DFT results

hydroxyl-terminated α-Al₂O₃(0001), 15.3 bridging OH per nm², reaction O-H* + O-ZnEt* → (O)2Zn* + C2H6 (later ligand exchange; following O-H* + ZnEt2 → O-ZnEt* + C2H6; the grafted Zn is bonded to one O and two OH of the surface), lateral cell area of 1.37 nm²
functional: HSE06-D3(BJ)//r²SCAN+rVV10
remark: not checked against measurements
energy change of reaction, final state = separated products: 0.39 eV
reaction energy to the adsorbed products, before desorption: 0.10 eV
energy needed to release the adsorbed product into the gas phase: 0.29 eV

the reaction W(CH3)3(CH)* → W(CH3)3* + CH* on W(110)
functional: optB88-vdW//rev-vdW-DF2
remark: this method puts whole depositions too far uphill
reaction energy E_rxn, non-interacting separate adsorbates: -0.32 eV